{"formula": "diamond cubic Si", "case": "B–Zn complex (B_Si–Zn_Si), charge 0, spin 1/2, about Cs symmetry, nucleus: Si with 4 Si at 2.35 to 2.37 Å, 2.35 Å from the atom with the most spin, mean of 2 alike", "xc": "DD-PBE0 on HSE06 geometries", "remark": "the ground state is unsure; probably depends on the cell's size; the isotropic part lacks core polarization", "²⁹Si isotropic hyperfine coupling constant [MHz]": -4.35, "anisotropic ²⁹Si hyperfine constant b (A∥ = a + 2b) [MHz]": -4.49}